r2SCAN meta-GGA run on interstitial N at the coincidence interface of tetragonal MoSi2(110) with Si-terminated 3C-SiC(111), most stable interstitial site, one solute atom per 0.71 nm², matched at 4:9 surface cells, rotated by 0.1°, SiC strained by -2% and -2.3% (remark: not checked against measurements; an idealized interface, with no sites tried inside the SiC) finished: segregation energy from the MoSi₂ lattice interior, interstitial reference site (negative = stable segregation) = -4.98 eV
r2SCAN meta-GGA run on TiTaN₂ (#141), copper diffusion via vacancies, ordered alloy, substitutional on the N site, paired with a N vacancy (remark: this method missed its lab check) finished: Q at fixed vacancy concentration = 2.34 eV
transition-state theory on optB88-vdW//r2SCAN+rVV10 run on bare W(110), reaction triazole → C2H3N3* (with its ring open; triazole = 1,2,4-triazole), 1.13 nm² cell, gas at 10 Pa (remark: r2SCAN+rVV10 missed its lab check on sticking probabilities; with estimated vibrations) finished: log10 of net reaction events per site per second at 150 °C, disregarding competing reactions = 4.5, log10 of net reaction events per site per second at 250 °C, disregarding competing reactions = 4.4, log10 of net reaction events per site per second at 350 °C, disregarding competing reactions = 4.4, log10 of net reaction events per site per second at 450 °C, disregarding competing reactions = 4.4
r2SCAN ΔSCF on r2SCAN+rVV10 geometries run on pristine Ru(0001), C atom (bonded to O and Ru, and to 3 Ru of the surface; one of 2 alike) of intact adsorbed RuCpEt(CO)2, surface coverage 0.99 nm⁻² (remark: its lab check passed, but had no case like this; at best metastable, as a reacted form is lower) finished: C 1s core-level binding energy relative to EF (calibrated against one experimental peak) = 285.32 eV
harmonic transition-state theory on RPBE//rev-vdW-DF2 run on H–O bond cleavage (OH* → H* + O*) on Si-terminated C49-TiSi₂(021) in the a < c < b axis setting finished: log₁₀ of the forward rate constant kf (s⁻¹) at 200 °C = 4.1, log₁₀ of the forward rate constant kf (s⁻¹) at 300 °C = 5.7, log₁₀ of the forward rate constant kf (s⁻¹) at 400 °C = 6.8, log10 of the reverse rate coefficient in s⁻¹ per surface site at 300 °C, for unit coverages of the reacting species = 2.6
optB88-vdW//rev-vdW-DF2 run on reaction RuI₂* → RuI* + I* on Ru/Si-terminated CsCl-type RuSi(110) (remark: the same calculation in rev-vdW-DF2 missed its lab check) finished: ETS − EIS, with the adsorbed reactant as initial state = 0.62 eV
rev-vdW-DF2 with spin-orbit coupling run on a bilayer of α-In2Se3-type Ga2S3 (fourfold side down) on α-In2Se3-type Ga2S3 (fourfold side up) in AcBbA BcCaB stacking, sites lettered from the bottom, anions in capitals (remark: not checked against measurements) finished: Ev relative to the top-surface vacuum level (maximum at k = 0.31 × ΓM from Γ) = -6.957 eV, VBM weight on layer 1 from the bottom = 2 %, VBM weight on layer 2 from the bottom = 98 %, CBM at Γ vs. vacuum (top surface) = -5.462 eV, fraction of the CBM state localized on layer 1 from the bottom = 50 %, fraction of the CBM state localized on layer 2 from the bottom = 50 %
r2SCAN meta-GGA run on ZnInGaO₄ (#160), strontium substituting for indium finished: Q_Bader(Sr), q = -1 = 1.58 e
r2SCAN meta-GGA run on rutile SnO₂, magnesium substituting for tin, q = -2 (remark: such values missed their lab check) finished: initial-state ΔEB(O 1s) w.r.t. perfect crystal (avg. of 4 atoms at r = 2.1 Å from defect center, lower-valued of 2 site types at this r) = -1.64 eV, mean O 1s BE shift vs. defect-free bulk in the initial-state approximation (2 atoms 2.1 Å from the defect centre, higher-valued of 2 groups at this distance) = -1.51 eV, mean initial-state O 1s binding energy shift of 4 atoms at 3.6 Å from the defect centre, relative to the pristine crystal = -0.68 eV
RPBE//r2SCAN+rVV10 run on bare Cu(111) surface, inhibitor layer of butanoic acid (bound by nPrCOOH → C4H7O2* + ½ H2), 1.48 nm² surface unit cell (remark: r2SCAN+rVV10 missed its lab check on layers' densities and losses) finished: ΔE_rxn per added molecule, 0 → 0.7 nm⁻² = 0.32 eV, ΔE_rxn per added molecule, 0.7 → 1.3 nm⁻² = 0.35 eV, ΔE_rxn per added molecule, 1.3 → 2 nm⁻² = 0.49 eV, ΔE_rxn per added molecule, 2 → 2.7 nm⁻² = 0.60 eV, ΔE_rxn per added molecule, 2.7 → 3.4 nm⁻² = 0.59 eV, ΔE_rxn per added molecule, 3.4 → 4 nm⁻² = 0.97 eV
r2SCAN with HSE06 band edges run on alpha-Al₂O₃, vanadium substituting for aluminum (remark: this method missed its lab check on levels) finished: ZPL position for electron capture by a center of charge +1 = 5.05 eV, dFC (electron capture, initial charge state +1) = 1.14 eV, average vibrational quantum for electron capture by a centre of charge +1 = 95 meV, lower bound to the Huang-Rhys S factor for electron capture at a centre in charge state +1 = 12.0, classical NMP barrier (e⁻ capture, initial charge state +1) = 3.36 eV, full width at half maximum of the emission band at 300 K for electron capture at charge +1 = 0.79 eV
r2SCAN+rVV10 on r2SCAN geometries run on Sb interstitial in carbon-doped oxide (SiCOH) with CH3:Si = 2:3, in charge state +2, EF = (E_VBM + E_CBM)/2, averaged over the most favourable site per cell (remark: not checked against measurements; the glass is a bond-switching model) finished: heat of solution relative to bulk Sb = 5.39 eV, incorporation energy relative to an isolated Sb atom = 2.60 eV